Computed values

Task: estimate the rev-vdW-DF2 with HSE06 band edges result for interstitial K in InAlP2 [P-4m2] (with the pure elements as reservoirs) (remark: a lower state may be missing; not checked against measurements).
Answer: formation energy ΔE<sub>f</sub> with the Fermi level at the center of the bandgap 2.49 eV and q minimizing the formation energy E<sub>f</sub>(q) at E<sub>F</sub> = E<sub>g</sub>/2 above the VBM 1 e

Q: What does r2SCAN+rVV10 with HSE06 band edges give for Ar at an interstitial site in cubic ordered InAs<sub>0.25</sub>P<sub>0.75</sub> [P-43m] (atomically ordered alloy, each species in equilibrium with its pure elemental phase) (remark: a lower state may be missing; not checked against measurements)?
A: The formation energy ΔE<sub>f</sub> with the Fermi level at the center of the bandgap is 3.49 eV and the q minimizing the formation energy E<sub>f</sub>(q) at E<sub>F</sub> = E<sub>g</sub>/2 above the VBM is 0.00 e.

Q: What does rev-vdW-DF2 with HSE06 band edges give for Se on the O site in tetragonal barium metatitanate (Wyckoff position 1b, coordinated by 2 Ti at an average distance of 2.05 Å, chemical potentials referenced to the elemental phases (Δμ<sub>i</sub> = 0)) (remark: the perfect host is probably unstable at 0 K; not checked against measurements)?
A: The formation energy ΔE<sub>f</sub> with the Fermi level at the center of the bandgap is 5.72 eV and the q minimizing the formation energy E<sub>f</sub>(q) at E<sub>F</sub> = E<sub>g</sub>/2 above the VBM is 0.00 e.

Q: What does r2SCAN with HSE06 band edges give for Pd at an interstitial site in cubic ordered Ga<sub>0.875</sub>Al<sub>0.125</sub>As [F-43m] (atomically ordered alloy, each species in equilibrium with its pure elemental phase) (remark: a lower state may be missing; not checked against measurements)?
A: The formation energy ΔE<sub>f</sub> with the Fermi level at the center of the bandgap is 1.20 eV and the q minimizing the formation energy E<sub>f</sub>(q) at E<sub>F</sub> = E<sub>g</sub>/2 above the VBM is 0.00 e.

Q: What does rev-vdW-DF2 with HSE06 band edges give for Er on the Al site in cubic ordered In<sub>0.25</sub>Al<sub>0.75</sub>As [P-43m] (atomically ordered alloy, each species in equilibrium with its pure elemental phase) (remark: the guest's 4f shell is frozen; not checked against measurements)?
A: The formation energy ΔE<sub>f</sub> with the Fermi level at the center of the bandgap is -0.08 eV and the q minimizing the formation energy E<sub>f</sub>(q) at E<sub>F</sub> = E<sub>g</sub>/2 above the VBM is 0.00 e.

Q: What does hybrid DFT (HSE06) give for K at an interstitial site in luzonite-type Ga<sub>0.75</sub>Al<sub>0.25</sub>As (atomically ordered alloy, each species in equilibrium with its pure elemental phase) (remark: a lower state may be missing; not checked against measurements)?
A: The formation energy ΔE<sub>f</sub> with the Fermi level at the center of the bandgap is 2.73 eV, the q minimizing the formation energy E<sub>f</sub>(q) at E<sub>F</sub> = E<sub>g</sub>/2 above the VBM is 1 e and the charge-state +1 formation energy (E<sub>F</sub> at the VB maximum) is 1.89 eV.

Q: What does r2SCAN with HSE06 band edges give for Ba on the B site in monoclinic Al<sub>7</sub>BN<sub>8</sub> [Cm] (atomically ordered alloy, each species in equilibrium with its pure elemental phase) (remark: not converged with the cell's size; not checked against measurements)?
A: The formation energy ΔE<sub>f</sub> with the Fermi level at the center of the bandgap is 1.95 eV and the q minimizing the formation energy E<sub>f</sub>(q) at E<sub>F</sub> = E<sub>g</sub>/2 above the VBM is -1 e.

Task: estimate the rev-vdW-DF2 with HSE06 band edges result for Ba on Ti's site in tetragonal PbTiO3 [P4mm] (with the pure elements as reservoirs) (remark: not converged with the cell's size; not checked against measurements).
Answer: formation energy ΔE<sub>f</sub> with the Fermi level at the center of the bandgap 4.33 eV and q minimizing the formation energy E<sub>f</sub>(q) at E<sub>F</sub> = E<sub>g</sub>/2 above the VBM -2 e

Task: estimate the rev-vdW-DF2 with HSE06 band edges result for Ir on Sb's site in rhombohedral Sb2Te3 [R-3m] (with the pure elements as reservoirs) (remark: an unsure finite-size correction; not checked against measurements).
Answer: formation energy ΔE<sub>f</sub> with the Fermi level at the center of the bandgap 0.44 eV and q minimizing the formation energy E<sub>f</sub>(q) at E<sub>F</sub> = E<sub>g</sub>/2 above the VBM 0.00 e

Q: What does r2SCAN with HSE06 band edges give for Na on the Sc site in bixbyite scandium sesquioxide (at the 8a Wyckoff position, CN = 6 (O), d<sub>avg</sub> = 2.12 Å, Δμ<sub>i</sub> = 0 for all exchanged species, referenced to the pure elements) (remark: not checked against measurements)?
A: The formation energy ΔE<sub>f</sub> with the Fermi level at the center of the bandgap is 6.06 eV and the q minimizing the formation energy E<sub>f</sub>(q) at E<sub>F</sub> = E<sub>g</sub>/2 above the VBM is -2 e.

Task: estimate the r2SCAN with HSE06 band edges result for Pd at an interstitial site in cubic ordered Mg<sub>0.125</sub>Zn<sub>0.875</sub>Se [F-43m] (atomically ordered alloy, each species in equilibrium with its pure elemental phase) (remark: a lower state may be missing; not checked against measurements).
Answer: formation energy ΔE<sub>f</sub> with the Fermi level at the center of the bandgap 1.47 eV and q minimizing the formation energy E<sub>f</sub>(q) at E<sub>F</sub> = E<sub>g</sub>/2 above the VBM 0.00 e

Task: estimate the rev-vdW-DF2 with HSE06 band edges result for La on the Si site in orthorhombic Si<sub>2</sub>CN<sub>4</sub> (silicon carbodiimide nitride) [Aea2] (using elemental reference phases for the atomic chemical potentials) (remark: not converged with the cell's size; not checked against measurements).
Answer: formation energy ΔE<sub>f</sub> with the Fermi level at the center of the bandgap 0.05 eV and q minimizing the formation energy E<sub>f</sub>(q) at E<sub>F</sub> = E<sub>g</sub>/2 above the VBM -1 e

Q: What does hybrid DFT (HSE06) give for vanadium (V, which isn't a vacancy) on Nb's site in B-Nb2O5 [C2/c] (with the pure elements as reservoirs) (remark: a hybrid suits this metal reservoir poorly; not checked against measurements)?
A: The formation energy ΔE<sub>f</sub> with the Fermi level at the center of the bandgap is 1.92 eV, the q minimizing the formation energy E<sub>f</sub>(q) at E<sub>F</sub> = E<sub>g</sub>/2 above the VBM is 0.00 e, the charge-state +2 formation energy (E<sub>F</sub> at the VB maximum) is -0.50 eV, the charge-state 0 formation energy (E<sub>F</sub> at the VB maximum) is 1.92 eV, the charge-state -1 formation energy (E<sub>F</sub> at the VB maximum) is 4.30 eV and the charge-state -2 formation energy (E<sub>F</sub> at the VB maximum) is 7.48 eV.

Task: estimate the rev-vdW-DF2 with HSE06 band edges result for Cd on the Al site in monoclinic ordered Sc<sub>0.125</sub>Al<sub>0.875</sub>N [Cm] (chemically ordered alloy, 2a site, 4 N neighbors, mean bond length 1.91 Å, elemental reservoirs) (remark: not converged with the cell's size; not checked against measurements).
Answer: formation energy ΔE<sub>f</sub> with the Fermi level at the center of the bandgap 4.39 eV and q minimizing the formation energy E<sub>f</sub>(q) at E<sub>F</sub> = E<sub>g</sub>/2 above the VBM -1 e

Q: What does r2SCAN with HSE06 band edges give for Mg at an interstitial site in Aurivillius-phase strontium bismuth tantalum oxide [Cmc2<sub>1</sub>] (using elemental reference phases for the atomic chemical potentials) (remark: a lower state may be missing; not checked against measurements)?
A: The formation energy ΔE<sub>f</sub> with the Fermi level at the center of the bandgap is -3.01 eV and the q minimizing the formation energy E<sub>f</sub>(q) at E<sub>F</sub> = E<sub>g</sub>/2 above the VBM is 2 e.

Task: estimate the hybrid DFT (HSE06) result for K on the Pb site in orthorhombic perovskite lead(II) zirconate [Pbam] (on the 4h site with 8 O neighbours at a mean 2.73 Å, elemental reservoirs) (remark: not checked against measurements).
Answer: formation energy ΔE<sub>f</sub> with the Fermi level at the center of the bandgap -1.62 eV, q minimizing the formation energy E<sub>f</sub>(q) at E<sub>F</sub> = E<sub>g</sub>/2 above the VBM -1 e, charge-state +3 formation energy (E<sub>F</sub> at the VB maximum) -1.59 eV and charge-state -1 formation energy (E<sub>F</sub> at the VB maximum) 0.35 eV

Q: What does hybrid DFT (HSE06) give for Bi on the B site in zinc-blende boron monophosphide (using elemental reference phases for the atomic chemical potentials) (remark: not checked against measurements)?
A: The formation energy ΔE<sub>f</sub> with the Fermi level at the center of the bandgap is 7.66 eV, the q minimizing the formation energy E<sub>f</sub>(q) at E<sub>F</sub> = E<sub>g</sub>/2 above the VBM is 1 e, the charge-state +2 formation energy (E<sub>F</sub> at the VB maximum) is 5.85 eV, the charge-state +1 formation energy (E<sub>F</sub> at the VB maximum) is 6.68 eV and the charge-state 0 formation energy (E<sub>F</sub> at the VB maximum) is 7.98 eV.

Task: estimate the r2SCAN with HSE06 band edges result for K on the Ce site in ceria (ceric oxide) (using elemental reference phases for the atomic chemical potentials) (remark: not checked against measurements).
Answer: formation energy ΔE<sub>f</sub> with the Fermi level at the center of the bandgap 10.09 eV and q minimizing the formation energy E<sub>f</sub>(q) at E<sub>F</sub> = E<sub>g</sub>/2 above the VBM -3 e

Task: estimate the r2SCAN with HSE06 band edges result for Li on the Zn site in orthorhombic ordered Mg<sub>0.5</sub>Zn<sub>0.5</sub>O [Pmc2<sub>1</sub>] (atomically ordered alloy, each species in equilibrium with its pure elemental phase) (remark: not checked against measurements).
Answer: formation energy ΔE<sub>f</sub> with the Fermi level at the center of the bandgap 0.65 eV and q minimizing the formation energy E<sub>f</sub>(q) at E<sub>F</sub> = E<sub>g</sub>/2 above the VBM -1 e

Task: estimate the r2SCAN+rVV10 with HSE06 band edges result for Br on the Se site in rock-salt lead monoselenide [Fm-3m] (using elemental reference phases for the atomic chemical potentials) (remark: not checked against measurements).
Answer: formation energy ΔE<sub>f</sub> with the Fermi level at the center of the bandgap -0.35 eV and q minimizing the formation energy E<sub>f</sub>(q) at E<sub>F</sub> = E<sub>g</sub>/2 above the VBM 1 e

Task: estimate the rev-vdW-DF2 with HSE06 band edges result for interstitial Au in As2Se3 [C2/m] (with the pure elements as reservoirs) (remark: a lower state may be missing; not checked against measurements).
Answer: formation energy ΔE<sub>f</sub> with the Fermi level at the center of the bandgap 1.19 eV and q minimizing the formation energy E<sub>f</sub>(q) at E<sub>F</sub> = E<sub>g</sub>/2 above the VBM 1 e

Q: What does r2SCAN with HSE06 band edges give for Sr on Ga's site in zinc-blende GaP [F-43m] (with the pure elements as reservoirs) (remark: not converged with the cell's size; not checked against measurements)?
A: The formation energy ΔE<sub>f</sub> with the Fermi level at the center of the bandgap is 1.55 eV and the q minimizing the formation energy E<sub>f</sub>(q) at E<sub>F</sub> = E<sub>g</sub>/2 above the VBM is -1 e.

Task: estimate the hybrid DFT (HSE06) result for Pd at an interstitial site in zinc-blende indium monoantimonide [F-43m] (using elemental reference phases for the atomic chemical potentials) (remark: an unsure finite-size correction; a lower state may be missing; a hybrid suits this metal reservoir poorly; not checked against measurements).
Answer: formation energy ΔE<sub>f</sub> with the Fermi level at the center of the bandgap 0.05 eV, q minimizing the formation energy E<sub>f</sub>(q) at E<sub>F</sub> = E<sub>g</sub>/2 above the VBM 0.00 e and charge-state 0 formation energy (E<sub>F</sub> at the VB maximum) 0.05 eV

Task: estimate the hybrid DFT (HSE06) result for C on the Al site in cubic ordered Ga<sub>0.75</sub>Al<sub>0.25</sub>P [P-43m] (atomically ordered alloy, each species in equilibrium with its pure elemental phase) (remark: not checked against measurements).
Answer: formation energy ΔE<sub>f</sub> with the Fermi level at the center of the bandgap 5.00 eV, q minimizing the formation energy E<sub>f</sub>(q) at E<sub>F</sub> = E<sub>g</sub>/2 above the VBM 1 e, charge-state +1 formation energy (E<sub>F</sub> at the VB maximum) 3.86 eV and charge-state -1 formation energy (E<sub>F</sub> at the VB maximum) 6.97 eV

Q: What does rev-vdW-DF2 with HSE06 band edges give for Na on the Ga site in tetragonal ordered Ga<sub>0.5</sub>Al<sub>0.5</sub>Sb [P-4m2] (atomically ordered alloy, each species in equilibrium with its pure elemental phase) (remark: not checked against measurements)?
A: The formation energy ΔE<sub>f</sub> with the Fermi level at the center of the bandgap is 1.61 eV and the q minimizing the formation energy E<sub>f</sub>(q) at E<sub>F</sub> = E<sub>g</sub>/2 above the VBM is -2 e.

Q: What does hybrid DFT (HSE06) give for Li on the Cd site in zinc-blende cadmium(II) telluride (using elemental reference phases for the atomic chemical potentials) (remark: not checked against measurements)?
A: The formation energy ΔE<sub>f</sub> with the Fermi level at the center of the bandgap is -0.39 eV, the q minimizing the formation energy E<sub>f</sub>(q) at E<sub>F</sub> = E<sub>g</sub>/2 above the VBM is -1 e and the charge-state -1 formation energy (E<sub>F</sub> at the VB maximum) is 0.39 eV.

Q: What does rev-vdW-DF2 with HSE06 band edges give for Li on Ge's site in alpha-quartz GeO2 [P3121] (with the pure elements as reservoirs) (remark: not checked against measurements)?
A: The formation energy ΔE<sub>f</sub> with the Fermi level at the center of the bandgap is 5.43 eV and the q minimizing the formation energy E<sub>f</sub>(q) at E<sub>F</sub> = E<sub>g</sub>/2 above the VBM is -1 e.

Task: estimate the rev-vdW-DF2 with HSE06 band edges result for Ge on the Al site in cubic ordered AlSb<sub>0.75</sub>As<sub>0.25</sub> [P-43m] (atomically ordered alloy, each species in equilibrium with its pure elemental phase) (remark: not checked against measurements).
Answer: formation energy ΔE<sub>f</sub> with the Fermi level at the center of the bandgap 1.00 eV and q minimizing the formation energy E<sub>f</sub>(q) at E<sub>F</sub> = E<sub>g</sub>/2 above the VBM 1 e

Q: What does rev-vdW-DF2 with HSE06 band edges give for Fe at an interstitial site in cubic ordered Mg<sub>0.25</sub>Zn<sub>0.75</sub>Se [P-43m] (atomically ordered alloy, each species in equilibrium with its pure elemental phase) (remark: a lower state may be missing; not checked against measurements)?
A: The formation energy ΔE<sub>f</sub> with the Fermi level at the center of the bandgap is 2.36 eV and the q minimizing the formation energy E<sub>f</sub>(q) at E<sub>F</sub> = E<sub>g</sub>/2 above the VBM is 1 e.

Task: estimate the hybrid DFT (HSE06) result for Be on the Bi site in rhombohedral dibismuth tritelluride [R-3m] (using elemental reference phases for the atomic chemical potentials) (remark: not checked against measurements).
Answer: formation energy ΔE<sub>f</sub> with the Fermi level at the center of the bandgap 0.50 eV, q minimizing the formation energy E<sub>f</sub>(q) at E<sub>F</sub> = E<sub>g</sub>/2 above the VBM -1 e and charge-state -1 formation energy (E<sub>F</sub> at the VB maximum) 0.93 eV

Task: estimate the hybrid DFT (HSE06) result for Pd at an interstitial site in wurtzite cadmium monosulfide [P6<sub>3</sub>mc] (using elemental reference phases for the atomic chemical potentials) (remark: a lower state may be missing; a hybrid suits this metal reservoir poorly; not checked against measurements).
Answer: formation energy ΔE<sub>f</sub> with the Fermi level at the center of the bandgap 1.03 eV, q minimizing the formation energy E<sub>f</sub>(q) at E<sub>F</sub> = E<sub>g</sub>/2 above the VBM 0.00 e, charge-state +2 formation energy (E<sub>F</sub> at the VB maximum) 0.08 eV, charge-state +1 formation energy (E<sub>F</sub> at the VB maximum) 0.18 eV and charge-state 0 formation energy (E<sub>F</sub> at the VB maximum) 1.03 eV

Task: estimate the rev-vdW-DF2 with HSE06 band edges result for Li at an interstitial site in triclinic ordered GeSe<sub>0.75</sub>S<sub>0.25</sub> [P-1] (atomically ordered alloy, each species in equilibrium with its pure elemental phase) (remark: a lower state may be missing; not checked against measurements).
Answer: formation energy ΔE<sub>f</sub> with the Fermi level at the center of the bandgap -0.73 eV and q minimizing the formation energy E<sub>f</sub>(q) at E<sub>F</sub> = E<sub>g</sub>/2 above the VBM 1 e